When the (112̄0) facet of InAlN₂ (R3m, rhombohedral) (thickness t = 6.6 Å) is calculated with DFT (PBEsol), the VBM depth below vacuum is 5.35 eV.
We ran DFT-LDA on the (001) facet of Hf₂MgO₅ (Cmcm, orthorhombic) (thickness t = 15.5 Å) and found that its VBM depth below vacuum is 5.61 eV.
We ran r2SCAN meta-GGA on the (110) surface of Ba2CaMoO6 (Fm-3m) (8.8 Å film) and found that its VBM depth below vacuum is 5.33 eV.
We ran DFT (PBE) on a (0001) thin film of Rh₂S₃ (thickness ~8 Å, Al replacing the outermost Rh atoms) and found that its VBM depth below vacuum is 6.06 eV.
When an atomically thin sheet of SnZrS₄ (P2/m, monoclinic) (thickness 1 layer) is calculated with PW91, the VBM depth below vacuum is 6.53 eV.
We ran DFT (PBEsol) on the (010) surface of LiC (Immm) (9.6 Å film) and found that its VBM depth below vacuum is 6.17 eV.
We ran DFT (PBE) on the (110) facet of ZrHfO₄ (I4₁/a, tetragonal) (thickness t = 3.6 Å) and found that its VBM depth below vacuum is 5.91 eV.
We ran TPSS on the (111) facet of FeSr₂H₆ (Fm3̄m, cubic) (thickness t = 4.3 Å) (remark: doubtful) and found that its VBM depth below vacuum is 2.24 eV.
We ran r2SCAN meta-GGA on an atomically thin sheet of BiScSn₂Sb₂Te₈ (remark: doubtful) and found that its VBM depth below vacuum is 5.27 eV.
When an atomically thin sheet of β-GaS (4-layer) is calculated with PBE+D3(BJ), the VBM depth below vacuum is 5.77 eV. As measured, GaS (P63/mmc) has an ionisation energy of 6.5 eV.
We ran DFT (PBE) on the (112̄0) facet of VAlC₂ (R3m, rhombohedral) (thickness t = 4.9 Å) and found that its VBM depth below vacuum is 4.05 eV.
We ran r2SCAN meta-GGA on an atomically thin sheet of MoSTe (P6₃mc, hexagonal) (thickness 1 layer) (remark: doubtful) and found that its VBM depth below vacuum is 4.55 eV.